1. MgCd2Se3 (Cmc21): PET-OMAD-S (machine-learned potential) formation energy from the elements -0.78 eV atom⁻¹
2. ZrTiCoPd (P4mm): DFT (PBEsol) (remark: doubtful: it relaxed to a cell whose proportions differ from the given one's by over 8%) electronic DOS in a window of about ±0.4 eV centered on the Fermi energy 0.892 states/eV per atom
3. Ta2V4C3N3 (P3m1): HSE06 hybrid DFT calculated bandgap energy 0.00 eV
4. Ag2Ga2TeS3 (C2): AM05 (remark: doubtful: it includes the strain energy of another functional's geometry) AgGaS2–AgGaTe2 mixing energy (I-42d endmembers as reference) 26.90 meV atom⁻¹
5. AgCuZnSiTe4 (I-4): HISS atomic volume 28.2 Å³/atom
6. Ti4AlAsN2 (P-6m2): r2SCAN meta-GGA intrinsic resistivity at 300 K 38.6 μΩ cm
7. Ti4IrAu (P4/mmm): PET-OMat-S (machine-learned potential) atomic volume 16.4 Å³/atom
8. RbNaLiH3 (Imm2): r²SCAN+D3(BJ) highest Γ-point phonon frequency of the simulation cell 1091 1/cm